DFT results

Crystal; Space group; Case; measured; Method; Remark; Result
orthorhombic AlCuMg; Imma, no. 74; P = 5 GPa; -; r²SCAN; -; DOS near EF (about ±0.2 eV) 0.198 states/eV per atom
rhombohedral CoLa2NiSe6; R-3, no. 148; -; -; HSE; -; DOS near EF (about ±0.2 eV) 0.438 states/eV per atom
tetragonal Ba2O6TaZr; P4/mmm, no. 123; -; -; GGA-PBEsol; -; "DOS near EF (about ±0.2 eV) 0.210 states/eV per atom; shear modulus (VRH average) 92.82 GPa; Hill-averaged Young's modulus 237.0 GPa; C11 293.4 GPa; C12 145.2 GPa; C13 91.37 GPa"
cubic AuHfInIr; F-43m, no. 216; at the lattice parameters of HfIrCuIn; -; rSCAN; -; "DOS near EF (about ±0.2 eV) 0.482 states/eV per atom; mean carrier speed at the Fermi energy 5.762 10⁵ m/s"
1T-SiTe2; P-3m1, no. 164; +2% uniaxial strain parallel to [11-20]; -; DFT-LDA; -; "DOS near EF (about ±0.2 eV) 0.464 states/eV per atom; mean carrier speed at the Fermi energy 5.576 10⁵ m/s; elastic strain energy 1.225 meV atom⁻¹; uniaxial stress (tension positive) 0.688 GPa"
orthorhombic Mo5Pt; Cmmm, no. 65; -; -; HSE; -; DOS near EF (about ±0.2 eV) 0.684 states/eV per atom
orthorhombic Al2CoY; Cmcm, no. 63; -; -; r²SCAN; -; DOS near EF (about ±0.2 eV) 0.720 states/eV per atom
monoclinic ordered Ta1.5Nb0.5C; Pm, no. 6; -; -; rev-vdW-DF2; -; DOS near EF (about ±0.2 eV) 0.264 states/eV per atom
tetragonal HgW8; I4/mmm, no. 139; -; -; BLYP; -; DOS near EF (about ±0.2 eV) 0.767 states/eV per atom
orthorhombic ordered TiSi0.5Ge0.5; Amm2, no. 38; -; -; PBEsol+SOC; -; "DOS near EF (about ±0.2 eV) 0.394 states/eV per atom; mean carrier speed at the Fermi energy 2.834 10⁵ m/s"
B2 CoFe; Pm-3m, no. 221; -2% (111) biaxial strain; unstrained Fe0.5Co0.5 (B2, Pm-3m): ordered moment 3 μB (for Fe, ordered alloy, approximate value, polarised neutron diffraction); mTASK; -; "DOS near EF (about ±0.2 eV) 0.171 states/eV per atom; mean carrier speed at the Fermi energy 10.78 10⁵ m/s; electron spin polarization in an energy window around EF 33.38 %; largest local magnetic moment (spin contribution) 3.100 Bohr magnetons"
monoclinic CN2TiW2; Cm, no. 8; -; -; HSEsol; -; DOS near EF (about ±0.2 eV) 0.046 states/eV per atom
orthorhombic Pd2W; Immm, no. 71; +2% (001) biaxial strain; -; r2SCAN-L; -; "DOS near EF (about ±0.2 eV) 0.602 states/eV per atom; mean carrier speed at the Fermi energy 4.941 10⁵ m/s; elastic strain energy 16.00 meV atom⁻¹; average in-plane stress (σxx + σyy)/2 (tensile > 0) 8.615 GPa"
orthorhombic Ba2GePd; Amm2, no. 38; -; -; r²SCAN; -; "DOS near EF (about ±0.2 eV) 0.459 states/eV per atom; mean carrier speed at the Fermi energy 3.361 10⁵ m/s; intraband plasma frequency ωp (isotropic average) 2.031 eV; (ρλ)_avg over directions 49.71 10⁻¹⁶ Ω m²"
Nb4ZnGaC2; P-6m2; -; -; r²SCAN; -; DOS near EF (about ±0.2 eV) 0.392 states/eV per atom
hexagonal CTi6Zn2; P-62m, no. 189; -; -; HSE12s; -; DOS near EF (about ±0.2 eV) 0.672 states/eV per atom
tetragonal ordered ZrCuAgIn0.5Al0.5; P-4m2, no. 115; at the lattice parameters of Zr2Pd2Ag2InAl; -; r2SCAN+SOC; -; DOS near EF (about ±0.2 eV) 0.346 states/eV per atom
WRu2Ga; Fm-3m; -; -; revTPSS; -; "DOS near EF (about ±0.2 eV) 1.268 states/eV per atom; mean carrier speed at the Fermi energy 2.243 10⁵ m/s"
tetragonal CuHfPdSi2; I-4m2, no. 119; -; -; r2SCAN-L; -; DOS near EF (about ±0.2 eV) 0.272 states/eV per atom
monoclinic Cu4Pt; C2/m, no. 12; -; -; GGA-PBEsol; doubtful: it relaxed to a cell whose proportions differ from the given one's by over 8%; "DOS near EF (about ±0.2 eV) 0.338 states/eV per atom; shear modulus (VRH average) 58.20 GPa; Hill-averaged Young's modulus 158.5 GPa; intraband plasma frequency ωp (isotropic average) 6.495 eV; intraband plasma energy for polarisation parallel to the basal plane 6.573 eV; Drude plasma frequency for light polarized along c 6.335 eV"
rhombohedral BTi2; R-3m, no. 166; -; -; PBEsol+U; -; "DOS near EF (about ±0.2 eV) 0.916 states/eV per atom; mean carrier speed at the Fermi energy 2.358 10⁵ m/s"
orthorhombic CN2Nb2Ti2; Imm2, no. 44; at the lattice parameters of Nb2Mo2CN2; -; SG4; -; DOS near EF (about ±0.2 eV) 0.480 states/eV per atom
ScSe; P63/mmc; -; -; r²SCAN; -; DOS near EF (about ±0.2 eV) 0.472 states/eV per atom
monoclinic MoPt2Se4Te2; C2/m, no. 12; -; -; rVV10+SOC; -; "DOS near EF (about ±0.2 eV) 0.379 states/eV per atom; largest local magnetic moment (spin contribution) 1.897 Bohr magnetons; maximum on-site orbital magnetic moment (absolute value) 0.039 Bohr magnetons"
TiSe; P63/mmc; -; -; GGA-PBEsol; -; "DOS near EF (about ±0.2 eV) 0.557 states/eV per atom; mean carrier speed at the Fermi energy 2.488 10⁵ m/s"
tetragonal CdSe2Sn; P4/mmm, no. 123; at the lattice parameters of CdHgSe2; -; HSEsol; -; DOS near EF (about ±0.2 eV) 0.150 states/eV per atom
tetragonal AuCuSn; P4/nmm, no. 129; -; -; BEEF-vdW; -; DOS near EF (about ±0.2 eV) 0.367 states/eV per atom
cubic Pt7Zr; Fm-3m, no. 225; -; -; GGA-PBEsol; -; "DOS near EF (about ±0.2 eV) 0.983 states/eV per atom; shear modulus (VRH average) 78.66 GPa; Hill-averaged Young's modulus 214.7 GPa; C11 334.7 GPa; C12 228.6 GPa; C44 102.5 GPa"
YIrCoSi2; I-4m2; -; -; AM05; -; DOS near EF (about ±0.2 eV) 0.423 states/eV per atom
WRuIr2; I4/mmm; -; -; r²SCAN; -; "DOS near EF (about ±0.2 eV) 0.630 states/eV per atom; mean carrier speed at the Fermi energy 4.776 10⁵ m/s; intraband plasma frequency ωp (isotropic average) 5.867 eV; intraband plasma energy for polarisation parallel to the basal plane 5.472 eV; Drude plasma frequency for light polarized along c 6.587 eV; (ρλ)_avg over directions 8.654 10⁻¹⁶ Ω m²"
rhombohedral Ga2GeIn; R-3m, no. 166; -; -; GGA-PBEsol; -; "DOS near EF (about ±0.2 eV) 0.426 states/eV per atom; mean carrier speed at the Fermi energy 11.29 10⁵ m/s; C11 66.63 GPa; C12 55.90 GPa; C13 47.13 GPa; C33 67.13 GPa"
orthorhombic ordered LaZn0.5Cd0.5; Pmm2, no. 25; at the lattice parameters of La2ZnIn; -; SOGGA; -; "DOS near EF (about ±0.2 eV) 0.945 states/eV per atom; mean carrier speed at the Fermi energy 2.990 10⁵ m/s"